{"formula": "monoclinic β-Ga2O3 (C2/m) with 1.67% of the Ga atoms replaced by Ce (6.3×10²⁰ cm⁻³)", "case": "periodically repeated neutral dopants, site with 6 O neighbors, r2SCAN lattice constants of the pristine host, no SOC", "xc": "r2SCAN", "remark": "the same calculation in HSE06 missed its lab check; dopant states pin the Fermi level, so the carrier count is an estimate", "m*_opt along a (rigid-band model of the undoped host at the same electron density) [m₀]": 0.323, "rigid-band electron optical mass along [010] of the dopant-free host at the same carrier concentration [m₀]": 0.322, "optical mass for E ⊥ ab in the rigid-band model of the undoped crystal at matched electron density [m₀]": 0.310}
{"formula": "substitutionally Al-doped MgZnO2 (Pmc21, 12.5% of Mg sites, 2.6×10²¹ cm⁻³)", "case": "ordered alloy, neutral dopants in a periodic supercell, undoped r2SCAN lattice parameters, without SOC", "xc": "HSE06 on r2SCAN geometries", "remark": "this method missed its lab check", "m*_opt along a (rigid-band model of the undoped host at the same electron density) [m₀]": 0.567, "rigid-band electron optical mass along [010] of the dopant-free host at the same carrier concentration [m₀]": 0.584, "m*_opt ∥ c (undoped host, rigid bands, same n) [m₀]": 0.574}